Calculated properties

Q: What does HISS give for the (001) surface of Cr4AlTe8 (F-43m) (11.1 Å film)?
A: The net spin moment is 0.9 μB/atom.

Q: What does HSEsol give for a (110) slab of ZrTi2Mn (P4/mmm) (4.2 Å slab)?
A: The workfunction is 3.9 eV.

Task: estimate the r2SCAN result for a neutral aluminum-site vacancy in SrAl2As2 (R-3m) (simulation box of 35 atoms).
Answer: calculated largest energy gap near the Fermi level 0.551 eV and calculated HOMO-LUMO energy gap ΔEHL 0.000 eV

Task: estimate the PBEsol+DMFT result for Hf2CrB6 (P6/mmm).
Answer: calculated Eg 0.0 eV